Ac$_3$N$_6$P$_2$Y [P$\bar{3}$m1, No. 164] by r²SCAN → ΔE$_{hull}$ 12 meV per atom
W$_{62}$Zr$_{21}$N$_{17}$ glass by r²SCAN (remark: a learned potential made the glass) → mean coordination by solid-angle shells 11.340, mean bond length by solid-angle shells 2.845 Å
CsCr4VSe8 [P-1] by r²SCAN → depth of the other spin channel's band edge below the valence band maximum 0.37 eV, energy of the other spin channel's band edge above the conduction band minimum 0.62 eV
Zr2Pt2Ge [P4/mbm] by r²SCAN → EFG V$_{zz}$ (Ge) 1.28 ×10²¹ V/m², absolute value of eQV_zz/h at the germanium nucleus 6.05 MHz, frequency of the uppermost Ge NQR line 1.01 MHz
Co$_3$Cr$_3$O$_{16}$Te$_2$ [Cm, No. 8] by r²SCAN+U shifted to the HSE06 gap → refractive index n$_b$ at 589 nm 1.28, refractive index at 589 nm for light polarized along c 2.23, n (E ∥ a, λ = 589 nm) 3.18
PtRhSn$_2$Zn$_3$ [P6$_3$/mmc, No. 194] by r²SCAN → EFG V$_{zz}$ (Pt) -12.2 ×10²¹ V/m², electric field gradient asymmetry η at the platinum nucleus 0.00
As$_2$PtSc$_6$ [P$\bar{6}$2m, No. 189] by r²SCAN → stiffness constant D in the magnon dispersion E = Dq² 499 meV Å², exchange constant A 5.0 pJ/m
Ir0.5Ti0.5O2 [P42/mnm], random alloy by r²SCAN → mixing energy 41.1 meV per atom, ΔH$_{mix}$/[x(1 − x)] 0.493 eV per shared site, spin magnetisation per atom 0.04 μB per atom, (V − V$_{Vegard}$)/V$_{Vegard}$ 0.6 %
Bi$_2$Se$_3$ [P2$_1$/m, No. 11] by HSE06 with spin–orbit coupling → intrinsic thermopower at room temperature with a scattering rate proportional to the density of states -1006 uV/K
β-Sn2P2O7 [P-1], electrons by HSE06 with spin–orbit coupling → S (300 K, doping 1e+21 cm⁻³) 4 uV/K
Ba$_2$BiF$_8$ [Imm2, No. 44] by r²SCAN → electron effective mass for density of states calculations 16 m_0, N$_c$ at room temperature 1.6e+21 cm^-3, hole effective mass m$_h$* 15 m_0, valence band DOS mass 13 m_0, valence-band effective DOS at room temperature 1.1e+21 cm^-3, energy separation to the next valence band of the same spin 0.92 eV
CaCl$_2$EuH$_2$ [P4mm, No. 99] by r²SCAN+U → Curie point T$_c$ 1.8 K, mean-field ordering temperature 2.5 K, asymptotic Curie temperature 2.5 K, spin wave (SW) bandwidth W$_{SW}$ 0.30 meV, stiffness constant D in the magnon dispersion E = Dq² 0.64 meV Å², exchange constant A 0.02 pJ/m
Co$_3$Ni$_3$Pt [P6$_3$/m, No. 176] by r²SCAN → EFG V$_{zz}$ (Pt) -4.01 ×10²¹ V/m², electric field gradient asymmetry η at the platinum nucleus 0.00
CdCu$_2$S$_3$SeSi [Cm, No. 8] by r²SCAN → RMS atomic displacement (Cu, a axis, 298 K) 0.125 angstrom, rms displacement of Cu along the b axis at 298 K 0.130 angstrom, u$_{rms}$,∥c(Cu, 298 K) 0.127 angstrom, RMS atomic displacement (Cd, a axis, 298 K) 0.115 angstrom, rms displacement of Cd along the b axis at 298 K 0.117 angstrom, u$_{rms}$,∥c(Cd, 298 K) 0.129 angstrom
rhombohedral LaAlO3 [R-3c], Mg on Al's site next to N on O's site by PBE0 → trap level E$_t$ − E$_v$ (+3/+4) 0.50 eV, trap level E$_t$ − E$_v$ (+2/+3) 1.62 eV, trap level E$_t$ − E$_v$ (−2/−1) 2.63 eV
Ag$_2$AuGa [P4/mmm, No. 123] by r²SCAN → EFG V$_{zz}$ (Au) -10.6 ×10²¹ V/m², electric field gradient asymmetry η at the gold nucleus 0.00, absolute value of eQV_zz/h at the gold nucleus 141 MHz, frequency of the uppermost Au NQR line 70.4 MHz
GeMnY [P4/nmm, No. 129] by r²SCAN with spin–orbit coupling → Mn orbital moment for magnetization along the c axis 0.011 μB, orbital magnetic moment of manganese with spins along the a axis 0.012 μB
quadruple perovskite Cu$_3$Fe$_4$LaO$_{12}$, at 300 K by r²SCAN+U → frequency at which the normalised accumulated lattice thermal conductivity for 100 nm crystallites reaches 50% 98 cm⁻¹, frequency at which the normalised accumulated lattice thermal conductivity for 100 nm crystallites reaches 90% 234 cm⁻¹
CaBi2MnO6 [R3] by r²SCAN+U → square root of the per-axis mean-square displacement (MSD) of Ca at 0 K 0.044 angstrom, square root of the per-axis mean-square displacement (MSD) of Bi at 0 K 0.033 angstrom, square root of the per-axis mean-square displacement (MSD) of Mn at 0 K 0.036 angstrom, square root of the per-axis mean-square displacement (MSD) of O at 0 K 0.060 angstrom
ScVTe2O8 [P21/c], Mo on V's site, in the growth that favours it most by r²SCAN+rVV10 with HSE06 band edges → E$_f$(q = +1, E$_F$ = E$_{VBM}$) -2.28 eV, E$_f$(q = 0, E$_F$ = E$_{VBM}$) 0.81 eV, E$_f$(q = -1, E$_F$ = E$_{VBM}$) 4.43 eV
monolayer indium monoselenide/bismuth (01$\bar{1}$2) by r²SCAN+rVV10 → height of the monolayer above the substrate surface 3.39 angstrom
AuEuP [P6$_3$/mmc, No. 194] by r²SCAN+U → Curie point T$_c$ 24 K, mean-field ordering temperature 26 K, asymptotic Curie temperature 26 K, spin wave (SW) bandwidth W$_{SW}$ 3.1 meV
Au$_3$Hf$_3$Ni$_2$ [P$\bar{6}$2m, No. 189] by r²SCAN → EFG V$_{zz}$ (Au) 29.2 ×10²¹ V/m², electric field gradient asymmetry η at the gold nucleus 0.55, absolute value of eQV_zz/h at the gold nucleus 386 MHz, frequency of the uppermost Au NQR line 203 MHz
CoKO$_8$Se$_2$ [P$\bar{3}$, No. 147] by r²SCAN+U → E$_{form}$ -1.1 eV/atom
delafossite CuGaO$_2$, Mg$_{\mathrm{Ga}}$, in the growth that favours it most by r²SCAN with HSE06 band edges (remark: further charges may be stable) → midgap formation energy -0.03 eV
FePS [P2$_1$/c, No. 14], CB electrons by HSE06 with spin–orbit coupling → S (600 K, doping 1e+18 cm⁻³) -701 uV/K, S (600 K, doping 1e+19 cm⁻³) -503 uV/K, S (600 K, doping 1e+20 cm⁻³) -307 uV/K, S (600 K, doping 1e+21 cm⁻³) -135 uV/K
Hf$_4$IrRu$_3$ [I4/mmm, No. 139] by r²SCAN → EFG V$_{zz}$ (Hf) -1.81 ×10²¹ V/m², electric field gradient asymmetry η at the hafnium nucleus 0.42, absolute value of eQV_zz/h at the hafnium nucleus 148 MHz, frequency of the uppermost Hf NQR line 31.0 MHz, EFG V$_{zz}$ (Ir) -1.24 ×10²¹ V/m², electric field gradient asymmetry η at the iridium nucleus 0.00
Sr4PS2 [Cmcm] by r²SCAN+rVV10 → magnetization M 0.0 μB per atom
CoO$_7$P$_2$ [P$\bar{1}$, No. 2] by r²SCAN+U → volume 12 Å³/atom
AuMg$_8$Pd$_2$ [C2/m, No. 12] by r²SCAN → EFG V$_{zz}$ (Au) -7.87 ×10²¹ V/m², electric field gradient asymmetry η at the gold nucleus 0.65
chalcopyrite BCuSe$_2$, V$_{\mathrm{Se}}$ by HSE (remark: further charges may be stable) → trap level E$_t$ − E$_v$ (0/+2) 0.20 eV, trap depth E$_c$ − E$_t$ (0/+2) 2.19 eV, acceptor ionization energy (−1/0) 0.86 eV, trap depth E$_c$ − E$_t$ (−1/0) 1.53 eV, trap level E$_t$ − E$_v$ (−2/−1) 1.45 eV, trap depth E$_c$ − E$_t$ (−2/−1) 0.94 eV
NiSbTi [F$\bar{4}$3m, No. 216] by revTPSS → theoretical band gap E$_g$ 0.0 eV